Simulation summary

With r²SCAN, we obtain for the fluorine–vacancy complex (F$_{\mathrm{O}}$–Va$_{\mathrm{Si}}$) in low quartz (silica) (in its lowest form at each charge) (remark: the supercell may bias an open shell's anisotropy; not checked against measurements) a lowest eigenvalue of the elastic dipole tensor in charge state 0 (positive for lattice expansion) of -14.3 eV, a middle principal value of the elastic dipole tensor P$_{ij}$ at q = 0 (positive = expands the crystal) of 5.0 eV and a maximum eigenvalue of the elastic dipole tensor P$_{ij}$ for q = 0 (positive = expansive) of 6.8 eV.
With LDA + Landauer transport, we obtain for Mn solute at the Σ19(116)[1-10] symmetric tilt GB in bcc Mo (substituting for Mo, 1.63 solute atoms per nm²) (remark: the same calculation in r2SCAN missed its lab check on pure metals' clean boundaries; what a magnetic solute adds depends strongly on the functional; the functionals differ on the solute's moment; may not be converged; its magnetic state is unsure) a ΔRA relative to the clean boundary of -0.061 fΩ m², a RA of 0.747 fΩ m², a ⟨R⟩, average electron reflection probability of 49.0 % and an area-normalized Landauer conductance of 0.6562 ×10¹⁵ S/m².
Calculations on the reaction Ru(EtCp)2 → Ru(EtCp)* + EtCp* (Ru(EtCp)2 = bis(ethylcyclopentadienyl)ruthenium) at a full inhibitor layer of 3-hexyne (bound by hexyne → C6H9* + ½ H2; 3.4 per nm²) on bare Co(0001) slab (1.47 nm² cell) with optB88-vdW//r2SCAN+rVV10 (remark: not checked against measurements; a surface atom is drawn up, over an unknown barrier; from a constrained structure, not a true saddle) yield a TS energy relative to separated reactants of 4.87 eV, a reaction barrier from the adsorbed state of 5.77 eV and a change in transition-state energy on inhibition, inhibited minus uninhibited, most favourable site on each surface of 5.32 eV.
With ωB97M-V//r2SCAN+rVV10 with a CCSD(T) cluster correction, we obtain for the reaction SiCl2(g) + H* → SiHCl2* (insertion in a surface bond) at a surface Si atom at a step's edge on H-covered 4H-SiC(000-1) with bilayer steps (2.62 nm² cell) (remark: not checked against measurements) an E$_{ads}$ of the unreacted molecule (negative = bound) of -0.61 eV and an energy of the product relative to the separated reactants of -1.61 eV.
With HSE, we obtain for interstitial Ru in zinc-blende ZnSe (space group F-43m) (remark: a lower state may be missing; less sure for a partly filled d or f shell; the host's gap may be too narrow; this method missed its lab check) an ε(+1/+2) − E$_v$ of 0.87 eV, an E$_c$ − ε(+1/+2) of 1.55 eV, an ε(0/+1) − E$_v$ of 1.60 eV and an E$_c$ − ε(0/+1) of 0.83 eV.
With PBE0-D3(BJ)//ωB97X-D3(BJ), we obtain for gaseous PdOCl⁺ (triplet, cation of: chlorooxopalladium) an electronic energy of the S = 2 state relative to the S = 1 state of 0.20 eV.
With r2SCAN+rVV10, we obtain for the reaction Ti(NMe2)4 → Ti(NMe2)3* + NMe2* (dissociative adsorption) on clean buckled-dimer Si(100)-p(2×2) (1.18 nm² cell) (remark: crowded by its periodic images) a d(Ti–Si) at the TS (bond formed) of 2.66 Å, a d(N–Si) at the TS (bond formed) of 1.81 Å, a TS bond length of the Ti–N bond that is cleaved of 2.81 Å and a lower limit of the transition-state imaginary frequency of 40 cm^-1.
With LAK on r2SCAN geometries, we obtain for an In atom (bonded to 6 O at 2.07 to 2.27 Å) in amorphous In-Zn mixed oxide with a molar In-to-Zn ratio of 5:1 (defect-free, quenched sample 2) (remark: such values missed their lab check, which had only other elements; a learned potential made the glass) a C_Q (e²qQ/h) of ¹¹⁵In of -206 MHz.